A surface Rh atom (bonded to 9 Rh, and to 2 C of the adsorbate; 0.2 Å above the adsorbate-free surface's top heavy atom) beside reacted Cr(CO)6 (split into C4CrO4 (on Rh) and 2 × CO (on Rh)) on clean Rh(111) surface (coverage 1.01 per nm²) was studied in PBEsol ΔSCF on r²SCAN+rVV10 geometries (remark: its lab check passed, but had no case like this; other products may be lower), where its core-level Rh 3d5/2 binding energy (from the Fermi level, calibrated to one measured line) equals 306.87 eV and its core-level Rh 3d5/2 binding-energy shift (relative to the substrate's own line) equals -0.35 eV.